Computed values

Q: What does HSE06 + Boltzmann transport with a constant relaxation time give for tetragonal hafnium silicon telluride (HfSiTe) in P4/nmm (at the r2SCAN equilibrium geometry) (remark: the same calculation in r2SCAN missed its lab check on Hall coefficients for a constant mean free path; without dispersion, so weakly bound layers or chains may lie too far apart; so anisotropic that a polycrystal's value can lie far from the mean)?
A: The initial slope dρ_H/dB of the ordinary Hall resistivity for B ∥ a at 295 K (negative if electron-like) is -0.952 ×10⁻¹⁰ m³/C, the ordinary Hall resistivity per unit field ρH/B at 295 K for weak B along c (negative for electron-like conduction) is 0.957 ×10⁻¹⁰ m³/C and the ordinary RH at 295 K (low-field limit, directional average, negative if electron-like) is -0.316 ×10⁻¹⁰ m³/C.

Q: What does scalar-relativistic PBE0 give for the isolated neutral As–Au diatomic system (state: lowest found, energy reference: free atoms) (remark: not checked against measurements)?
A: The interatomic potential at 1.4 Å is 31.03 eV, the interatomic potential at 1.5 Å is 18.48 eV, the interatomic potential at 1.6 Å is 10.45 eV, the interatomic potential at 1.8 Å is 2.057 eV, the interatomic potential at 2 Å is -1.173 eV and the interatomic potential at 2.2 Å is -2.189 eV.